Calculated properties

Calculations on a (010) slab of SnSiO4 in Cmmm, orthorhombic (slab thickness = 6.4 Å) with PBEsol yield an electron affinity χ of 5.94 eV.

Calculations on a (010) slab of Ni2GeSi in P2_1/m, monoclinic (slab thickness = 5.1 Å) with PBE yield a nearest-neighbor distance averaged over all atoms of 2.284 Å, a film thickness t from the outermost nuclear positions of 3.507 Å and a shortest interatomic distance d_min of 2.255 Å.

Calculations on Bi_Se in Se in P3_121, trigonal (-2.25% (0001) epitaxial strain, dopant fraction 1/27) with r2SCAN yield a substitution energy E_sub of 0.09 eV.

Calculations on Hf4S4Te3Se in Cm with PBE+D3(BJ) yield a volume per atom of 25.6 Å³ per atom.

With SevenNet-0 (machine-learned potential), we obtain for N substituting for C (site 1 of 2) in 4H-SiC in P63mc (1 in 16) a substitution energy E_sub of -1.48 eV.

Calculations on a neutral C vacancy (site 2 of 4) in NbSi3C4 in P3m1 (32-atom cell, from the pure elements) with PBEsol yield a defect formation energy of 1.71 eV.

With r2SCAN, we obtain for a (11-20) slab of HfSiC2 in P3m1, trigonal (slab thickness = 8.4 Å) a valence band maximum below the vacuum level of 3.88 eV.

With HSE06, we obtain for the (11-20) surface of PbSb2O6-type SrSb2O6 in P-31m (5.4 Å film) an electron affinity χ of 3.95 eV.

Calculations on In4Al4As3PBi4 in Imm2 with PET-OMat-S (machine-learned potential) yield an incompressibility of 44 GPa.

With r2SCAN, we obtain for MgGeN2 in P3m1 a volume per atom of 11.9 Å³ per atom.

Calculations on a (11-20) slab of HgZnS2 in P3m1, trigonal (slab thickness = 3.9 Å) with PBEsol yield a valence band maximum below the vacuum level of 6.10 eV.

Calculations on the (100) surface of RuGeS in Pmn21 (7.4 Å film) with WC (remark: doubtful: it includes the strain energy of another functional's geometry) yield an E_surf of 1.56 J/m^2.

Calculations on Li2TaNbO6 in R3, rhombohedral with PBE yield a volume per atom of 10.9 Å³ per atom.

With PBEsol+D3(BJ), we obtain for a two-dimensional structure of brucite-type H2CdO2 (number of layers: 3) a calculated minimum direct energy gap of 1.874 eV.

With r2SCAN, we obtain for a (110) slab of Ba2ZnMoO6 in Fm-3m, cubic (slab thickness = 5.8 Å) (remark: doubtful: it includes the strain energy of another functional's geometry) an E_surf of 0.85 J/m^2.

Calculations on a (100) slab of AlGaN2 in Pca2_1, orthorhombic (slab thickness = 13.7 Å) with PW91 yield a valence band maximum below the vacuum level of 5.71 eV.